tetragonal TaPt (P4/mmm, tetragonal); WC; density of states N(E) averaged over approximately EF ± 0.2 eV: 0.569 states/eV per atom; avg. Fermi velocity vF: 6.187 10⁵ m/s
tetragonal W2Si (I4/mcm, tetragonal); LDA; density of states N(E) averaged over approximately EF ± 0.2 eV: 0.586 states/eV per atom
orthorhombic Zr2TiNb6 (Fmmm, orthorhombic); r²SCAN; density of states N(E) averaged over approximately EF ± 0.2 eV: 1.500 states/eV per atom
Pb2Si5C (Cmm2), on the lattice of Sn2Si5C; WC; density of states N(E) averaged over approximately EF ± 0.2 eV: 0.220 states/eV per atom
cubic K2BiRuO6 (Fm-3m, cubic); PBEsol+SOC; density of states N(E) averaged over approximately EF ± 0.2 eV: 0.549 states/eV per atom; largest local spin magnetic moment μ_spin: 0.584 μB; maximum absolute local orbital moment: 0.093 μB
tetragonal Hf2PdSb3 (P-4m2, tetragonal); r2SCAN+SOC; density of states N(E) averaged over approximately EF ± 0.2 eV: 0.455 states/eV per atom
tetragonal ZrTa3Nb4 (P4/mmm, tetragonal); GGA-PBEsol; density of states N(E) averaged over approximately EF ± 0.2 eV: 1.582 states/eV per atom; Voigt–Reuss–Hill shear modulus: 39.78 GPa; VRH-averaged elastic modulus E: 110.9 GPa; c11: 223.6 GPa; c12: 157.7 GPa; c13: 142.1 GPa
tetragonal Ir4Ga3Si (P4/mmm, tetragonal); LDA; density of states N(E) averaged over approximately EF ± 0.2 eV: 0.301 states/eV per atom
Zr2Ta2Cu (I4/mmm); rev-vdW-DF2; density of states N(E) averaged over approximately EF ± 0.2 eV: 1.173 states/eV per atom
cubic Pd2AgZn (Fm-3m, cubic), at p = 4 GPa; HSE; density of states N(E) averaged over approximately EF ± 0.2 eV: 0.126 states/eV per atom
tetragonal TiZrAg (I4mm, tetragonal); r2SCAN+SOC; density of states N(E) averaged over approximately EF ± 0.2 eV: 0.601 states/eV per atom; avg. Fermi velocity vF: 3.528 10⁵ m/s
tetragonal MnRh2Al3 (P4/mmm, tetragonal), biaxially strained by +0.75% in the (001) plane; PBEsol+SOC; density of states N(E) averaged over approximately EF ± 0.2 eV: 0.378 states/eV per atom; largest local spin magnetic moment μ_spin: 2.241 μB; maximum absolute local orbital moment: 0.038 μB
cubic Ti3In (Pm-3m, cubic); vdW-DF3-opt1; density of states N(E) averaged over approximately EF ± 0.2 eV: 1.043 states/eV per atom
trigonal BaLaZn2Ge2 (P-3m1, trigonal); HSE; density of states N(E) averaged over approximately EF ± 0.2 eV: 0.438 states/eV per atom; Voigt–Reuss–Hill shear modulus: 42.75 GPa; VRH-averaged elastic modulus E: 102.5 GPa; c11: 132.4 GPa; c12: 26.18 GPa; c13: 27.19 GPa
cubic HfTaAl4 (F-43m, cubic); SCAN; density of states N(E) averaged over approximately EF ± 0.2 eV: 0.430 states/eV per atom
Cu3Sn (Pm-3m); r2SCAN+D3(BJ); density of states N(E) averaged over approximately EF ± 0.2 eV: 0.271 states/eV per atom; avg. Fermi velocity vF: 11.17 10⁵ m/s